Computed values

## C8H14N4O4S2Zn (C2/c, #15)
r²SCAN+rVV10 results
mean electron effective mass: 22.00 electron masses

## RbBiGeO4 (P21/m, #11)
DFT (r2SCAN) results
field gradient Vzz (Rb): -3.10 ×10²¹ V/m²
field gradient's asymmetry (Rb): 0.77
quadrupole coupling size (Rb): 10.0 MHz
highest NQR line (Rb): 5.48 MHz
field gradient Vzz (Bi): -41.8 ×10²¹ V/m²
field gradient's asymmetry (Bi): 0.06

## L10 FePt (P4/mmm)
DFT (r2SCAN) results
mean Bader basin volume (Fe): 10.1 Å³
mean Bader basin volume (Pt): 17.7 Å³

## Ti3SbN (C2/m)
DFT (r2SCAN) results
quadrupole coupling size (N): 0.631 MHz
highest NQR line (N): 0.513 MHz

## sodium lanthanum tin sulfide (Na3La3SnS8) (R-3m, #166)
r²SCAN+rVV10 results
electrons per atom (filled shells, La 5d): 1.7
electrons per atom (filled shells, La 4f): 0.2
band centre from the valence band top (filled shells, La 4f): -0.68 eV
electrons per atom (filled shells, Sn 5s): 1.2
band centre from the valence band top (filled shells, Sn 5s): -6.89 eV
electrons per atom (filled shells, Sn 5p): 1.9

## intermetallic Zr2Mo3Ir (P63/mmc, #194)
DFT (r2SCAN) results
interband ε2 (3 eV): 23
interband ε2 (5 eV): 14

## Ba8RhP3Cl4 (R-3m, #166)
r²SCAN+rVV10 results
electrons per atom (filled shells, Cl 3p): 5.8
band centre from the valence band top (filled shells, Cl 3p): -4.64 eV

## hafnium indium aluminum carbide (Hf4InAlC2) (P-6m2, #187)
DFT (r2SCAN) results
reflectance (450 nm): 44 %
reflectance (550 nm): 47 %
reflectance (633 nm): 49 %
reflectance (650 nm): 49 %